Within r2SCAN+U, cubic Ra2PtPuO6 [#225] is found to have a radium electric field gradient (Vzz) of 0.37 ×10²¹ V/m², a radium electric field gradient (EFG) asymmetry parameter of 0.00, an oxygen electric field gradient (Vzz) of 11.2 ×10²¹ V/m², an oxygen electric field gradient (EFG) asymmetry parameter of 0.11, a magnitude of the O quadrupole coupling constant of 6.96 MHz and a max. NQR freq. (O) of 2.08 MHz. Within r2SCAN meta-GGA, hexagonal ScHfB4 [#191] is found to have a scandium electric field gradient (Vzz) of 1.43 ×10²¹ V/m², a scandium electric field gradient (EFG) asymmetry parameter of 0.00, a magnitude of the Sc quadrupole coupling constant of 7.60 MHz, a max. NQR freq. (Sc) of 1.63 MHz, a hafnium electric field gradient (Vzz) of 9.45 ×10²¹ V/m² and a hafnium electric field gradient (EFG) asymmetry parameter of 0.00.